Simulation summary

compound & symmetry & system & method & remark & result & measured \\
\hline
Ag2CuPS4 & I-4 & - & DFT (PBEsol) & doubtful: two programs disagree under PBEsol & transverse sound velocity v_t of the polycrystalline aggregate 1.840 km/s; θ_D from elastic constants 231.4 K & - \\
Al2PBi & I-42d & +1.5% uniaxial strain along [001] & hybrid DFT (HSE06) & - & theoretical min. direct gap 1.585 eV & - \\
Ba2MgBi2 & Cmc21 & - & DFT (r2SCAN) & - & lowest optical phonon frequency at Γ (imaginary shown as negative) 41.28 1/cm; isotropic average of the lattice thermal conductivity tensor at 300 K 1.373 W/m-K; average lattice thermal conductivity of the isotopically pure crystal at 300 K 1.378 W/m-K & - \\
NaSbSe2 & R-3m & +1.5% biaxial strain in the (11-20) plane & PET-OMat-S (machine-learned potential) & - & volume per atom 27 Å^3/atom & - \\
CaBiSbF8 & Cm & - & rVV10 & - & formation enthalpy -2.9 eV atom⁻¹ & - \\
Mn4S3Se & Cm & - & DFT (r2SCAN) & not the ground state & magnetic moment per atom 2.5 Bohr magnetons per atom & - \\
tetra-auricupride (AuCu) & - & - & DFT (PBEsol) & - & lowest optical phonon frequency at Γ (imaginary shown as negative) 145.8 1/cm & - \\
vanadium gallium fluoride (VGaF6) & R-3 & +0.75% biaxial strain in the (0001) plane & DFT-LDA & doubtful: it relaxed to a cell whose proportions differ from the given one's by over 8% & lowest optical phonon frequency at Γ (imaginary shown as negative) 169.8 1/cm & - \\
barium strontium indium oxide (Ba2SrIn4O9) & R32 & - & SevenNet-l3i5 (machine-learned potential) & - & elastic constant C44 24.14 GPa; maximum phonon frequency at Γ (simulation cell) 601.9 1/cm; Poisson's ratio (Voigt–Reuss–Hill average) 0.330; aggregate compressional wave velocity V_P 5.000 km/s; transverse sound velocity v_t of the polycrystalline aggregate 2.517 km/s; θ_D from elastic constants 334.6 K & - \\
Ti3Pt3GeSi2 & Imm2 & - & sX-LDA & - & theoretical min. direct gap 1.255 eV & - \\
Pt2Fe5Pd intermetallic & I4/mmm & - & DFT (PBEsol) & - & mixing enthalpy with respect to Pm-3m PtPd3 and Pm-3m PtFe3 -31.79 meV atom⁻¹; Poisson's ratio (Voigt–Reuss–Hill average) 0.319; aggregate compressional wave velocity V_P 4.935 km/s; transverse sound velocity v_t of the polycrystalline aggregate 2.543 km/s; θ_D from elastic constants 361.5 K & - \\
hafnium gallium nitride (Hf2GaN) & R3m & - & SCAN & - & volume per atom 15 Å^3/atom & - \\
zirconium titanium niobium germanide (ZrTi2NbGe2) & P4mm & - & DFT (r2SCAN) & - & bulk resistivity at room temperature 36 μΩ-cm & - \\
NbRh intermetallic & P4/mmm & +1.6% biaxial strain in the (100) plane & DFT (r2SCAN) & without LO-TO splitting & top zone-centre optical mode 205 1/cm & - \\
anti-ThCr2Si2-type La2BiO2 & - & +1.6% biaxial strain in the (001) plane, other dimensions held & v2-sregTM & - & density of states within about 0.2 eV of the Fermi energy 0.167 states/eV per atom & - \\
thallium gallium aluminum arsenide (TlGa2AlAs4) & I-42m & - & r²SCAN+SOC & - & direction-averaged hole mass m_h (harmonic mean) 0.088 mₑ & - \\
enargite-type Cu3PS4 & - & -1.5% biaxial strain in the (010) plane & r²SCAN+D3(BJ) & without LO-TO splitting & top zone-centre optical mode 519 1/cm & unstrained Cu3PS4 (Pmn21): highest zone-centre phonon 539 cm⁻¹ (298 K, A' mode, IR and Raman) \\
Al3Ga intermetallic & Pm-3m & - & DFT (r2SCAN) & - & theoretical band gap E_g 0.0 eV & - \\
Al3GaN2AsP & Cm & - & DFT-LDA & - & density of states within about 0.4 eV of the Fermi energy 0.157 states/eV per atom & - \\
TaNi6Sn intermetallic & P4/mmm & - & HISS & without LO-TO splitting & top zone-centre optical mode 270 1/cm & - \\
PdInSn intermetallic & F-43m & - & RPA@r²SCAN & - & formation enthalpy -0.5 eV atom⁻¹ & - \\
LaSbO4 & C2/c & - & DFT (PBEsol) & - & θ_D from elastic constants 430.5 K & - \\
BaSr4N2Te2 & C2/m & - & r²SCAN+D3(BJ) & without LO-TO splitting & top zone-centre optical mode 451 1/cm & - \\
barium calcium ruthenium selenide (Ba2CaRuSe6) & I4/m & - & HSE12s & - & magnetic moment per atom 0.0 Bohr magnetons per atom & - \\
Y4SeS5 & Cm & - & r²SCAN+D3(BJ) & doubtful: it includes the strain energy of another functional's geometry & mixing enthalpy with respect to C2/m Y2Se3 and C2/m Y2S3 -1.798 meV atom⁻¹ & - \\
InGaTe3 & P21/m & - & r²SCAN+D3(BJ) & - & theoretical band gap E_g 0.5 eV & - \\
InAl3AsBi3 & R3m & - & PBEsol+D3(BJ) & - & density of states within about 0.2 eV of the Fermi energy 0.075 states/eV per atom & - \\
Ga4AlN2As3 & R3m & -0.5% biaxial strain in the (0001) plane & DFT-LDA & - & density of states within about 0.2 eV of the Fermi energy 0.117 states/eV per atom; ΔE vs. the undeformed cell 0.516 meV atom⁻¹; average in-plane normal stress (+ tensile, − compressive) -0.915 GPa & - \\
Ru7Pd intermetallic & Im-3m & - & hybrid DFT (HSE06) & - & volume per atom 14 Å^3/atom & - \\
lutetium niobium oxide (LuNbO4) & Cmc21 & - & DFT (PBEsol) & - & ε(0) 30 & LuNbO4 (C2/c): static permittivity 17.4 (ceramic, microwave frequency (GHz)) \\
InGaAl2P2Sb2 & Pm & - & LAK & - & direction-averaged hole mass m_h (harmonic mean) 0.234 mₑ & - \\
rubidium niobium sulfide (RbNbS2) & P-6m2 & - & DFT-LDA & - & formation enthalpy -1.4 eV atom⁻¹ & - \\